Simulation summary

Formula; Space group; System; Theory; Binding energy of a single interstitial Be atom [eV]; Relaxation volume of one Be interstitial [Å3]; Δμ_tot of the cell upon incorporation of a single Be atom [μB]
MnP-type nickel monosilicide; -; Be interstitial (Be_i); r²SCAN; -0.98; 8.2; 0.00
Ti8C3N2; C2/m; interstitial Be; r²SCAN; -1.65; 7.9; 0.00
half-Heusler NiZnSb; -; Be interstitial (Be_i); r²SCAN; -1.35; 9.4; 0.00